Within mBEEF, O substituting for N (site 1 of 5) in Ga3Al3N5P (space group Cm) (1 in 15) (remark: doubtful: it includes the strain energy of another functional's geometry) is found to have a ΔE_sub of -0.86 eV.
Within HSE06+D3(BJ), Ce6Ge3Br4Cl2 (space group C2/m) is found to have a maximum atom-resolved spin moment of 0.979 μ_B.
ordered La2YP0.5Sb2.5 (space group P-1) was studied in HSE (remark: doubtful: it includes the strain energy of another functional's geometry), where its enthalpy of mixing ΔH_mix from the C2/m end members La6PSb5 and Y6PSb5 equals 13.55 meV atom⁻¹.
NbVO4 (space group C2/m) was studied in PBEsol+DMFT, where its max. long-lived d moment (PM state) equals 1.919 μ_B and its maximum instantaneous local moment of a d shell equals 2.136 μ_B.
Within r²SCAN+D3(BJ), a substitutional Zn impurity at the Ta site (Zn_Ta) (site 2 of 2) in 4Hb-tantalum disulfide (space group P6_3/mmc) (1 in 12) is found to have a ΔE_sub of 3.65 eV.
Within vdW-DF-cx, the (100) surface of Tl2MnSiSe4 (space group I-42m) (7.9 Å film) (remark: not the ground state) is found to have an E_vac − E_VBM of 5.33 eV.
A substitutional As impurity at the S site (As_S) (site 6 of 7) in Mo3TiS7Se (space group Pm) (1 in 28) was studied in r²SCAN+D3(BJ), where its density of states within about 0.4 eV of the Fermi energy equals 0.289 states/eV per atom.
A neutral Ar interstitial in Ti8PdSi2Sb4 (space group C2) (30-atom cell, from the pure elements) was studied in GGA-PBEsol (remark: doubtful: it relaxed to a cell whose proportions differ from the given one's by over 8%), where its ΔE_f equals 5.06 eV.
Within r²SCAN, a substitutional Bi impurity at the S site (Bi_S) in chalcopyrite silver indium sulfide (space group I-42d) (1 in 16) is found to have a cell spin magnetic moment of 1 μ_B and a maximum atom-resolved spin moment of 0.314 μ_B.
A substitutional Al impurity at the Ge site (Al_Ge) in Nb2TaGe2 (space group P4/mbm) (1 in 12) was studied in GGA-PBEsol, where its density of states within about 0.4 eV of the Fermi energy equals 0.534 states/eV per atom.
Within Stillinger-Weber (force field), ordered Hg0.2Zn0.8S0.2Te0.8 (space group R3m) (remark: without LO-TO splitting) is found to have a highest optical phonon frequency at Γ of 394 cm⁻¹.
the (100) Pb2Lu surface (space group I4/mmm) (9.6 Å film) was studied in HISS (remark: doubtful: it includes the strain energy of another functional's geometry), where its surface energy equals 0.78 J/m².
A thin (10-10)-oriented layer of MnSc6As2 (about 12 Å thick (on the ordered crystal's own axes), with Hf for the outermost Sc) was studied in GGA-PBEsol, where its average nearest-neighbor distance ⟨d_NN⟩ equals 2.683 Å, its separation of the outermost nuclei along the surface normal equals 10.64 Å and its shortest interatomic distance between a substituted site and the remainder of the film equals 2.598 Å.
Within r²SCAN, the (11-20) diyttrium carbide electride surface (space group R-3m) (8.9 Å film) is found to have an average nearest-neighbor distance ⟨d_NN⟩ of 2.340 Å, a vertical distance between the film's topmost and bottommost nuclei of 7.196 Å and a minimum atomic pair distance r_min of 2.285 Å.
Within HSE, ordered GaP0.5As0.5 (space group Pmc2_1) is found to have a harmonic average of the effective mass of holes over crystal directions of 0.230 m_0.
A substitutional Ta impurity at the Ge site (Ta_Ge) in chalcopyrite zinc germanium arsenide (6.25% Ta) was studied in RS-DDH, where its theoretical maximum gap around the Fermi energy equals 0.488 eV, its theoretical HOMO-LUMO gap equals 0.488 eV, its cell spin magnetic moment equals 1 μ_B and its maximum atom-resolved spin moment equals 0.447 μ_B. Experiment gives undoped ZnGeAs2 (I-42d) a band gap of 1.16 eV (thermal gap, extrapolated to 0 K, conductivity).